HSE03 predicts that Cu2ZnGeTeSe3 (P1, No. 1) (remark: doubtful: it includes the strain energy of another functional's geometry) has an enthalpy of mixing ΔH_mix from the I-4 end members Cu2ZnGeTe4 and Cu2ZnGeSe4 of 12.12 meV atom⁻¹.